DFT results

When monoclinic BiGeTe3 (#12) is calculated with r²SCAN+rVV10, the elastic constant (C46) is 3.9 GPa. We ran DFT (r2SCAN) on monoclinic Sr2Au2Ga (#12) and found that its plasma frequency is 2.93 eV, its rms Fermi velocity is 3.64 ×10⁵ m/s, its resistivity times mean free path is 24.0 ×10⁻¹⁶ Ω m², its lowest plasma frequency is 2.23 eV, its highest plasma frequency is 3.36 eV and its resistivity times mean free path along best axis is 18.8 ×10⁻¹⁶ Ω m². When tetragonal Co3Ni12Ga (#123) is calculated with DFT (r2SCAN), the formation energy is -0.06 eV per atom. When rhombohedral CoSiF6 (#148) is calculated with hybrid DFT (HSE06), the computed least direct gap is 5.31 eV. When inverse perovskite Ti3InC is calculated with DFT (r2SCAN), the electrons per atom (filled shells, Ti 3d) is 2.9, the band centre from the Fermi level (filled shells, Ti 3d) is -2.14 eV, the electrons per atom (filled shells, In 5s) is 1.2, the band centre from the Fermi level (filled shells, In 5s) is -6.66 eV, the electrons per atom (filled shells, In 5p) is 2.7 and the band centre from the Fermi level (filled shells, In 5p) is -2.59 eV. We ran DFT (r2SCAN) on cubic Ba6Sr2NiRh (#225) and found that its mean Bader charge (Ba) is 0.80 e, its mean Bader charge (Sr) is -0.71 e, its mean Bader charge (Ni) is -1.48 e and its mean Bader charge (Rh) is -1.89 e. When Cu9ZnAl2 (P4/mmm) is calculated with DFT (r2SCAN), the mean Bader basin volume (Cu) is 13.1 Å³, the mean Bader basin volume (Zn) is 11.7 Å³ and the mean Bader basin volume (Al) is 7.2 Å³. We ran DFT (r2SCAN) on BaIrGa3 (Pm-3m) and found that its mean Bader basin volume (Ba) is 28.1 Å³, its mean Bader basin volume (Ir) is 24.6 Å³ and its mean Bader basin volume (Ga) is 20.4 Å³. When monoclinic CsCuWS4 (#11) is calculated with r²SCAN+rVV10, the quadrupole coupling size (Cu) is 8.36 MHz, the highest NQR line (Cu) is 4.24 MHz, the field gradient Vzz (W) is -7.15 ×10²¹ V/m² and the field gradient's asymmetry (W) is 0.29. We ran DFT (r2SCAN) on orthorhombic PtCu4Zn3 (#51) and found that its colour CIELAB (L*) is 87, its colour CIELAB (a*) is 2, its colour CIELAB (b*) is 11 and its colour CIELAB (C*) is 11. We ran r²SCAN+U+rVV10 on monoclinic CsMgTiBr6 (#5) and found that its site moments (Ti) is 0.89 μB. We ran DFT (r2SCAN) on WIr2 (Pnma) and found that its volume is 14.6 Å³ per atom. When tetragonal ZrCuAs2 (#129) is calculated with DFT (r2SCAN), the wavelength (dip in reflectance) is 430 nm and the reflectance (dip in reflectance) is 45 %. We ran DFT (r2SCAN) on Ag3Au4 (I4/mmm) and found that its permittivity at 633 nm (ε1) is -14 and its permittivity at 633 nm (ε2) is 3.5. When orthorhombic RaAl2S4 (#66) is calculated with hybrid DFT (HSE06), the computed band gap is 4.88 eV. We ran r²SCAN+rVV10 on triclinic C8H18N2S (#2) and found that its electrons per atom (filled shells, C 2p) is 3.1, its band centre from the valence band top (filled shells, C 2p) is -4.20 eV, its electrons per atom (filled shells, H 1s) is 0.7, its band centre from the valence band top (filled shells, H 1s) is -4.43 eV, its electrons per atom (filled shells, N 2p) is 3.8 and its band centre from the valence band top (filled shells, N 2p) is -2.62 eV. When triclinic K4Na2Pd(HIO6)2·8H2O (#2) is calculated with DFT (r2SCAN), the electron density of states mass is 0.95 m_e, the effective density of conduction states at 300 K is 2.3e+19 per cm³, the distance to the next conduction band is 0.28 eV, the hole density of states mass is 22 m_e, the effective density of valence states at 300 K is 2.6e+21 per cm³ and the distance to the next valence band is 0.09 eV. We ran hybrid DFT (HSE06) on triclinic Ba4Pt3O9 (#1) and found that its computed least direct gap is 3.49 eV, its computed band gap with spin-orbit coupling is 3.28 eV and its computed least direct gap with spin-orbit coupling is 3.34 eV. When orthorhombic Cs3FeS3 (#64) is calculated with DFT (r2SCAN), the mean spins with what they induce (Fe) is 4.71 μB. When Pu3CSb (Pm-3m) is calculated with DFT (r2SCAN), the electrons per atom (filled shells, Pu 6d) is 2.1, the electrons per atom (filled shells, Pu 5f) is 5.4, the band centre from the Fermi level (filled shells, Pu 5f) is -1.18 eV, the electrons per atom (filled shells, C 2p) is 2.9, the band centre from the Fermi level (filled shells, C 2p) is -2.70 eV and the electrons per atom (filled shells, Sb 5s) is 1.3. When cubic Mo6PtGa (#200) is calculated with DFT (r2SCAN), the states at Fermi level with spin-orbit coupling is 0.61 per eV per atom. We ran hybrid DFT (HSE06) on orthorhombic K2TiP2 (#72) and found that its computed band gap is 1.09 eV. We ran DFT (r2SCAN) on tetragonal Ca2IrIn8 (#123) and found that its interband ε2 (3 eV) is 7.5 and its interband ε2 (5 eV) is 5.5. When orthorhombic Sc2ZrRu2 (#65) is calculated with DFT (r2SCAN), the interband ε2 (0.5 eV) is 26, the interband ε2 (0.75 eV) is 15, the interband ε2 (1 eV) is 17, the interband ε2 (1.25 eV) is 22, the interband ε2 (1.5 eV) is 21 and the interband ε2 (2 eV) is 22.